Computed values

An O atom (neighbours Zn at 2.03 Å (which has 5 O), In at 2.09 Å (4 O), Zn at 2.20 Å (5 O), In at 2.21 Å (6 O); 3.37 Å from the defect) at an O vacancy holding one H (charge 0; as H on metal; the missing O was bonded to 1 In, 1 Ga and 2 Zn; nearest metals Ga at 1.8 Å, Zn at 1.9 Å, Zn at 2.2 Å, In at 2.4 Å and Zn at 3.4 Å) in amorphous InGaZnO₄ generated with a cooling rate of 270 K/ps was studied in HSE06 on r2SCAN geometries (remark: a learned potential made the glass; it may ionize in a larger cell; this form is never the stable one in HSE06), where its net s spin on the atom (in its PAW sphere) equals 0.004 electrons and its net p spin on the atom (in its PAW sphere) equals 0.047 electrons.